First-principles data

Task: estimate the r²SCAN+rVV10 result for SnO2(100) (P42/mnm) deposited on AlGaAs2(100) (P-4m2) [zincblende (110)].
Answer: W_sep 1.62 J m-2, d_min (film–substrate) 1.74 Å and interface dipole 0.477 eV

Q: What does r²SCAN+rVV10 give for TaSb2(20-1) (C2/m) deposited on Au(100) (Fm-3m), coincidence cell 2?
A: The W_sep is 1.81 J m-2, the d_min (film–substrate) is 2.60 Å and the contact potential difference is -0.167 eV.

Q: What does r²SCAN+rVV10 with HSE06 band edges give for the Ba3As2O8(01-12) (R-3m)/CaZrO3(001) (Pnma) interface?
A: The valence band discontinuity ΔE_v (positive if higher in Ba3As2O8) is -0.618 eV and the conduction band discontinuity ΔE_c (positive if higher in Ba3As2O8) is 0.0188 eV.

Task: estimate the r²SCAN+rVV10 result for Fm-3m CaF2(110) on C2/m Al2O3(100).
Answer: W_sep 0.995 J m-2, d_min (film–substrate) 1.86 Å and interface dipole -1.72 eV

Q: What does r²SCAN+rVV10 with HSE06 band edges give for the GdNbO4(010) (C2/c)/Ag2SO4(111) (Fddd) interface (remark: 4f levels left out)?
A: The valence band discontinuity ΔE_v (positive if higher in GdNbO4) is -1.69 eV and the conduction band discontinuity ΔE_c (positive if higher in GdNbO4) is 0.331 eV.

Q: What does r²SCAN+rVV10 give for SrHg(110) (Pm-3m) deposited on NiSi2(110) (Fm-3m)?
A: The W_sep is 2.21 J m-2, the d_min (film–substrate) is 2.85 Å and the contact potential difference is -1.72 eV.

Task: estimate the r²SCAN+rVV10 result for Mo2N(101) covered by Bi(0001).
Answer: W_sep 1.37 J m-2, wetting angle 0 deg and vertical distance across the interface 1.75 Å

Task: estimate the r²SCAN+rVV10 result for RbHoO2(0001) (R-3m) deposited on SrIn2O4(100) (Pnma).
Answer: W_sep 1.39 J m-2 and d_min (film–substrate) 2.59 Å

Task: estimate the r2SCAN result for Fe2Ni3 (space group C2/m).
Answer: calculated electronic band gap 0.00 eV

Q: What does r2SCAN give for NiTc deposited on a-Al2O3 (remark: a learned potential made the glass; this method failed a lab check: effective work function on HfO₂)?
A: The effective metal work function is 4.34 eV.

Q: What does r²SCAN+rVV10 with HSE06 band edges give for ML SnS2 in contact with VS2 (remark: this method failed a lab check: a barrier's change between two contacts, against spectra)?
A: The electron injection barrier is 0.623 eV and the hole injection barrier is 1.84 eV.

Task: estimate the r²SCAN+rVV10 with HSE06 band edges result for Amm2 KNbO3(010) on P-3m1 BaMg2As2(0001).
Answer: valence band discontinuity ΔE_v (positive if higher in KNbO3) -3.47 eV and conduction band discontinuity ΔE_c (positive if higher in KNbO3) -1.75 eV

Q: What does r2SCAN give for orthorhombic Fe3B (space group Pnma)?
A: The maximum local moment m_max is 2.67 Bohr magnetons, the magnetization is 2.10 T, the abs(P(E_F)) is 22 % and the energy change from FM to the most stable non-FM ordering is 220 meV per magnetic atom.
Experiment gives Fe3B (tetragonal, I-4) a saturation magnetisation of 1.61 T (298 K).

Task: estimate the r²SCAN+rVV10 result for C2/m MgMoO4(010) on Fd-3m Ge(111).
Answer: W_sep 0.349 J m-2, d_min (film–substrate) 2.00 Å and interface dipole -0.844 eV

Q: What does r²SCAN+rVV10 with HSE06 band edges give for HoTl(110) (Pm-3m) on KBr(110) (Fm-3m) (remark: this method failed a lab check: a barrier's change between two metals on one substrate; 4f levels left out)?
A: The electron injection barrier is 0.905 eV and the hole injection barrier is 4.61 eV.

Task: estimate the r2SCAN result for amorphous SiO2/HfO2 with an oxide layer of 75% Ba and 25% Ti (remark: a learned potential made the glass).
Answer: Vth change -1.03 V, thickness added by the inserted layer 2.96 Å and (E − E_crystalline oxide) per cation -1.24 eV

Q: What does r²SCAN+rVV10 give for PtSn(10-10) (P63/mmc) deposited on LaScO3(100) (Pnma)?
A: The d_min (film–substrate) is 2.13 Å and the interface dipole is 1.51 eV.

Task: estimate the r²SCAN+rVV10 with HSE06 band edges result for LaPd3(110) (Pm-3m) on BiInO3(010) (Pna21) (remark: this method failed a lab check: a barrier's change between two metals on one substrate).
Answer: electron injection barrier 1.50 eV and hole injection barrier 2.34 eV

Task: estimate the r²SCAN+rVV10 result for MoSSe on MoTeSe.
Answer: binding energy E_b 17.5 meV/Å^2, d_interlayer 3.52 Å and interface dipole -0.0373 eV

Task: estimate the r²SCAN+rVV10 result for Ni3Si(110) (Pm-3m) deposited on ZnGa2O4(110) (Fd-3m).
Answer: d_min (film–substrate) 1.84 Å and interface dipole -0.556 eV

Task: estimate the r²SCAN+rVV10 with HSE06 band edges result for TiSi(001) (Pnma) on ZnSnSb2(101) (I-42d) (remark: this method failed a lab check: a barrier's change between two metals on one substrate).
Answer: electron injection barrier 0.312 eV and hole injection barrier 0.0505 eV

Q: What does r²SCAN+rVV10 give for Cu2ZnSiS4(010) (Pmn21) deposited on InSe(0001) (P-6m2)?
A: The W_sep is 0.257 J m-2, the d_min (film–substrate) is 3.45 Å and the interface dipole is -0.0199 eV.

Q: What does r²SCAN+rVV10 give for P63mc GaN(11-20) on C2/c BiO2(100)?
A: The W_sep is 1.02 J m-2, the d_min (film–substrate) is 2.00 Å and the interface dipole is 1.64 eV.

Q: What does r²SCAN+rVV10 with HSE06 band edges give for ML ZrS2 in contact with Ru(10-10) (remark: the sheet didn't stay whole; this method failed a lab check: a barrier's change between two contacts, against spectra)?
A: The electron injection barrier is 0.733 eV and the hole injection barrier is 1.25 eV.

Q: What does r²SCAN+rVV10 give for DyH2(111) (Fm-3m) deposited on Dy(0001) (P63/mmc)?
A: The W_sep is 2.06 J m-2, the d_min (film–substrate) is 2.23 Å and the contact potential difference is -0.358 eV.

Q: What does r²SCAN+rVV10 give for Ba5Nb4O15(0001) (P-3m1) deposited on La2O3(0001) (P-3m1)?
A: The W_sep is 0.712 J m-2, the d_min (film–substrate) is 2.51 Å and the interface dipole is -1.20 eV.

Q: What does r²SCAN+rVV10 with HSE06 band edges give for the ZnSe(110) (F-43m)/BaSnO3(100) (Pm-3m) interface, coincidence cell 3?
A: The valence band discontinuity ΔE_v (positive if higher in ZnSe) is 1.58 eV and the conduction band discontinuity ΔE_c (positive if higher in ZnSe) is 1.33 eV.

Task: estimate the r²SCAN+rVV10 result for P21/c MoO2(010) on Fddd TiSi2(001), fit 2.
Answer: W_sep 2.35 J m-2, d_min (film–substrate) 1.68 Å and contact potential difference 2.52 eV

Task: estimate the r2SCAN result for Ba4Cu2Sc2O9 (space group Fmmm).
Answer: bulk modulus 103 GPa

Q: What does r²SCAN+rVV10 with HSE06 band edges give for Ti2AlN(0001) (P63/mmc) on ZnAl2O4(111) (Fd-3m) (remark: this method failed a lab check: a barrier's change between two metals on one substrate)?
A: The electron injection barrier is 1.74 eV and the hole injection barrier is 4.30 eV.

Task: estimate the r²SCAN+rVV10 with HSE06 band edges result for the ZrS3(001) (P21/m)/CuGaS2(110) (I-42d) interface.
Answer: valence band discontinuity ΔE_v (positive if higher in ZrS3) -1.28 eV and conduction band discontinuity ΔE_c (positive if higher in ZrS3) -1.50 eV

Task: estimate the r²SCAN+rVV10 result for Cmcm ScGe(010) on P63/mcm Zr5Al3C(10-10).
Answer: W_sep 2.04 J m-2, d_min (film–substrate) 2.70 Å and contact potential difference -1.83 eV